Q: What does HSE06 on r2SCAN geometries give for an O atom (bonded to 1 Ga and 2 Zn; 2.53 Å from the defect) at interstitial H (charge -1; as H on metal; nearest metals Ga at 1.5 Å, Zn at 2.3 Å, Ga at 2.5 Å, Ga at 2.9 Å and Zn at 3.0 Å) in a-InGaZnO4 (remark: such values missed their lab check; a learned potential made the glass; the structure isn't a minimum in HSE06; usually not the lowest form at this charge; the sign means little, as η is near 1)?
A: The quadrupole coupling C_Q of ¹⁷O is 4.71 MHz.

Task: estimate the r2SCAN with semicore states result for an O atom (bonded to 1 Ga and 3 Zn at 1.88 to 2.15 Å) in amorphous In-Ga-Zn oxide (In:Ga:Zn = 1:1:2) (defect-free, quenched sample 4) (remark: such values missed their lab check; a learned potential made the glass).
Answer: quadrupole coupling C_Q of ¹⁷O 2.61 MHz

Task: estimate the HSE06 on r2SCAN geometries result for an O atom (bonded to 2 Ga and 1 Zn; 2.95 Å from the defect) at an O vacancy holding one H (charge -1; as H on metal; the missing O was bonded to 1 In, 1 Ga and 1 Zn; nearest metals Zn at 1.8 Å, In at 2.3 Å, Ga at 2.8 Å, Zn at 3.2 Å and Ga at 3.5 Å) in a-InGaZnO (In:Ga:Zn = 1:3:2) (remark: such values missed their lab check; a learned potential made the glass; metals trap two of the electrons, and in HSE06 such forms are almost never as stable as charge +1; includes a lasting rearrangement of the glass; the sign means little, as η is near 1).
Answer: quadrupole coupling C_Q of ¹⁷O 5.45 MHz

Q: What does LAK on r2SCAN geometries give for an O atom (bonded to 3 In; 3.54 Å from the defect) at an O vacancy (charge 0; the missing O was bonded to 4 In; nearest metals In at 1.6 Å, In at 1.8 Å, In at 2.2 Å, In at 2.5 Å and In at 3.6 Å) in a-In2O3 (remark: such values missed their lab check; a learned potential made the glass)?
A: The quadrupole coupling C_Q of ¹⁷O is 4.00 MHz.

Task: estimate the LAK on r2SCAN geometries result for an O atom (bonded to 2 In and 1 Ga; 2.82 Å from the defect) at an O vacancy (charge 0; the missing O was bonded to 3 Ga; nearest metals Ga at 1.5 Å, Ga at 1.7 Å, Ga at 2.5 Å, In at 3.0 Å and Ga at 3.3 Å) in indium gallium oxide (amorphous, 1 In per 1 Ga) (remark: such values missed their lab check; a learned potential made the glass; the sign means little, as η is near 1).
Answer: quadrupole coupling C_Q of ¹⁷O -4.46 MHz

Task: estimate the DFT (r2SCAN) result for an O atom (bonded to 2 In and 2 Zn; 2.88 Å from the defect) at an O vacancy holding two H (charge +2; as one H on metal and a hydroxyl; the missing O was bonded to 3 In and 1 Ga; nearest metals Ga at 1.8 Å, In at 2.3 Å, In at 2.5 Å, In at 2.5 Å and Ga at 3.6 Å) in a-InGaZnO (In:Ga:Zn = 2:1:2) (remark: such values missed their lab check; a learned potential made the glass).
Answer: quadrupole coupling C_Q of ¹⁷O -1.85 MHz and field-gradient asymmetry η 0.81

Q: What does HSE06 on r2SCAN geometries give for an O atom (bonded to 1 In and 3 Zn; 3.57 Å from the defect) at interstitial H (charge +1; as a hydroxyl; nearest metals Zn at 2.3 Å, Zn at 2.5 Å, In at 2.6 Å, Zn at 2.9 Å and In at 2.9 Å) in amorphous In-Zn oxide (In:Zn = 1:1) (remark: such values missed their lab check; a learned potential made the glass; the sign means little, as η is near 1)?
A: The quadrupole coupling C_Q of ¹⁷O is -1.65 MHz.

Q: What does DFT (r2SCAN) give for an O atom (bonded to 3 Ga; 3.53 Å from the defect) at an O vacancy holding two H (charge 0; as two H on metals; the missing O was bonded to 3 Ga; nearest metals Ga at 1.8 Å, Ga at 1.8 Å, Ga at 2.5 Å, Ga at 3.1 Å and Ga at 3.5 Å) in amorphous Ga2O3 (remark: such values missed their lab check; a learned potential made the glass)?
A: The quadrupole coupling C_Q of ¹⁷O is 5.98 MHz and the field-gradient asymmetry η is 0.20.

Q: What does LAK on r2SCAN geometries give for an O atom (neighbours In at 2.09 Å (which has 5 O), In at 2.13 Å (4 O), In at 2.29 Å (6 O), In at 2.30 Å (6 O); 2.55 Å from the defect) at an O vacancy (charge +2; the missing O was bonded to 3 In; nearest metals In at 2.2 Å, In at 2.5 Å, Ga at 2.7 Å, Zn at 2.7 Å and Zn at 2.8 Å) in a-InGaZnO (In:Ga:Zn = 2:1:1) (remark: such values missed their lab check; a learned potential made the glass; includes a lasting rearrangement of the glass)?
A: The quadrupole coupling C_Q of ¹⁷O is -2.29 MHz and the field-gradient asymmetry η is 0.52.

Q: What does LAK on r2SCAN geometries give for an O atom (bonded to 4 Zn; 2.77 Å from the defect) at interstitial H (charge -1; as H on metal; nearest metals Zn at 1.8 Å, In at 1.9 Å, Zn at 3.0 Å, Zn at 3.1 Å and In at 3.2 Å) in a-InGaZnO (In:Ga:Zn = 4:2:3) (remark: such values missed their lab check; a learned potential made the glass; usually not the lowest form at this charge)?
A: The quadrupole coupling C_Q of ¹⁷O is 2.48 MHz.

Q: What does DFT (r2SCAN) give for an O atom (bonded to 1 In, 2 Ga and 1 Zn; 3.05 Å from the defect) at an O vacancy holding one H (charge -1; as H on metal; the missing O was bonded to 2 In and 1 Ga; nearest metals In at 1.7 Å, In at 1.8 Å, In at 2.1 Å, In at 3.0 Å and In at 3.6 Å) in a-InGaZnO (In:Ga:Zn = 4:1:1) (remark: such values missed their lab check; a learned potential made the glass; it may ionize in a larger cell; metals trap two of the electrons, and in HSE06 such forms are almost never as stable as charge +1)?
A: The quadrupole coupling C_Q of ¹⁷O is 4.54 MHz and the field-gradient asymmetry η is 0.21.

Q: What does LAK on r2SCAN geometries give for an O atom (bonded to 4 Zn; 3.94 Å from the defect) at an O vacancy (charge +2; the missing O was bonded to 4 Zn; nearest metals Zn at 1.7 Å, Zn at 2.1 Å, Zn at 2.9 Å, Zn at 2.9 Å and Zn at 3.0 Å) in indium zinc oxide (amorphous, 1 In per 5 Zn) (remark: such values missed their lab check; a learned potential made the glass)?
A: The quadrupole coupling C_Q of ¹⁷O is -1.90 MHz.